Calculated properties

Within r2SCAN ΔSCF on HSE06 geometries, a Si atom (bonded to 2 O at 1.64 to 1.65 Å and 2 Si at 2.36 Å; 5.6 Å from the defect's centre; 0.7 Å into the Si0.75Ge0.25 from the interface) at interstitial H (charge -1; 0.2 Å into the amorphous SiO2 from the interface) in a stack of SiO₂/Si₀.₇₅Ge₀.₂₅(001) strained to Si (remark: atoms' shifts narrowly missed their lab check; one small model of the interface; the alloy is an ordered stand-in; the frozen core made Si's shifts 12% too large in test molecules) is found to have a core-level Si 2p binding-energy shift (relative to the same atom without the defect) of -0.31 eV.
Al(C₂H₅)₃I(a) → Al(C₂H₅)₂I(a) + C₂H₅(a), θ-CuAl₂(001), Al termination was studied in harmonic transition-state theory on rev-vdW-DF2 (remark: this method missed its lab check on barriers; the saddle is mainly another motion than the bond's breaking), where its log10 of the forward rate constant in s⁻¹ (200 °C) equals 8.1, its log10 of the forward rate constant in s⁻¹ (300 °C) equals 8.8, its log10 of the forward rate constant in s⁻¹ (400 °C) equals 9.3 and its log10 of the backward rate constant in s⁻¹ (300 °C, per site at unit coverages) equals 4.3.
Within PBEsol on r2SCAN+rVV10 geometries, Al in place of Ti at the head-to-tail 90° domain wall on (101) in tetragonal PbTiO3 (charge -1, defect at (0.5, 0.5, 0.5) of the non-polar parent's cell, one defect per 89 Å² of wall) (remark: not checked against measurements; the periodic cell distorts the wall's potential step; uncorrected for its images' field, which can attract the wall) is found to have a binding energy to the wall (positive if they attract) of 0.103 eV and a size of its energy difference between the two domains of 0.002 eV.
The S_N defect in beta-silicon nitride (2c (on the threefold axis) N site, charge +1, no free-carrier scattering, 1e20 defects/cm³) was studied in HSE06 (partly with r2SCAN force constants) + T-matrix and Boltzmann transport (remark: the same calculation in r2SCAN missed its lab check on dopants that give free carriers; this method makes the pure crystal's conductivity far too high), where its mean phonon-defect scattering rate from the mass change alone (2 THz) equals 0.055 ns⁻¹, its mean phonon-defect scattering rate from the mass change alone (3 THz) equals 0.40 ns⁻¹, its mean phonon-defect scattering rate from the mass change alone (4 THz) equals 0.91 ns⁻¹, its mean phonon-defect scattering rate from the mass change alone (6 THz) equals 11 ns⁻¹, its mean phonon-defect scattering rate from the mass change alone (8 THz) equals 44 ns⁻¹ and its mean phonon-defect scattering rate from the mass change alone (12 THz) equals 26 ns⁻¹.